| Compound | Symmetry | Case | Functional | Remark | Result |
|---|---|---|---|---|---|
| β-Si3N4 | P63/m | interstitial Mn | r2SCAN with HSE06 band edges | - | PL FWHM (300 K, electron capture, initial charge +2) 0.54 eV |
| tetragonal Ag1 Ga1 Mg2 Te4 | I-42m | F_Te | r2SCAN+rVV10 with HSE06 band edges | further charges may be stable | photoluminescence linewidth at 300 K for recombination of a valence-band hole with the defect in charge state -1 0.45 eV |
| tetragonal Ca1 Cu1 F1 S1 | P4/nmm | V_S | r2SCAN with HSE06 band edges | further charges may be stable | photoluminescence linewidth at 300 K for recombination of a valence-band hole with the defect in charge state -1 0.47 eV |
| cubic barium tin oxide | - | V_O | DD-RSH-CAM | further charges may be stable | photoluminescence linewidth at 300 K for recombination of a valence-band hole with the defect in charge state +1 0.58 eV |
| 6H-zinc sulphide | - | Fe_Zn, Wyckoff position 2b at (1/3, 2/3, 0.83) | HSE06 | - | PL FWHM (300 K, electron capture, initial charge +1) 0.34 eV |
| hexagonal Ag2 F6 Hf1 | P-62m | Ag_i | r2SCAN with HSE06 band edges | - | photoluminescence linewidth at 300 K for recombination of a valence-band hole with the defect in charge state -1 0.52 eV |
| MgGeTeO6 | P-31c | Te on Ge's site | r2SCAN with HSE06 band edges | further charges may be stable | photoluminescence linewidth at 300 K for recombination of a valence-band hole with the defect in charge state +1 0.79 eV |
| tetragonal Ag1 Ga1 Mg2 S4 | I-42m | Mn_Mg | r2SCAN with HSE06 band edges | Its formation energy is below zero at every Fermi level, so either the crystal takes up this defect in bulk, or a competing phase that would limit it isn't listed | PL FWHM (300 K, electron capture, initial charge +1) 0.28 eV |
| orthorhombic Ag2 S2 Se1 Sn1 | Cmc21 | Sb_Sn | r2SCAN+rVV10 with HSE06 band edges | - | photoluminescence linewidth at 300 K for recombination of a valence-band hole with the defect in charge state 0 0.23 eV |
| rhombohedral tin(IV) sulfide | R-3m | Nb_Sn, direct coordinates 0 0 0.44, Wyckoff symbol 6c | r2SCAN+rVV10 with HSE06 band edges | - | photoluminescence linewidth at 300 K for recombination of a valence-band hole with the defect in charge state 0 0.31 eV |
| monoclinic Al3 N4 Y1 | Cm | V_N, site at 0.57 0 0.27, multiplicity 2, Wyckoff letter a | DD-RSH-CAM | further charges may be stable | PL FWHM (300 K, electron capture, initial charge +2) 0.55 eV |
| high-temperature clinoenstatite (magnesium metasilicate) | - | N_O, 8f (0.15, 0.47, 0.88) | r2SCAN with HSE06 band edges | - | PL FWHM (300 K, electron capture, initial charge 0) 0.85 eV |
| monoclinic La1 Mg1 O6 Sr1 Ta1 | Pc | V_Sr | r2SCAN with HSE06 band edges | - | PL FWHM (300 K, electron capture, initial charge -1) 0.69 eV |
| calcium ferrite-type magnesium aluminum oxide | Pnma | Al_Mg | r2SCAN with HSE06 band edges | - | photoluminescence linewidth at 300 K for recombination of a valence-band hole with the defect in charge state 0 0.88 eV |
| benitoite-type BaSi4O9 | - | K_Ba | r2SCAN with HSE06 band edges | further charges may be stable | PL FWHM (300 K, electron capture, initial charge 0) 0.84 eV |
| zinc-blende aluminum arsenide | - | Ti_Al | HSE06 | - | PL FWHM (300 K, electron capture, initial charge +1) 0.25 eV |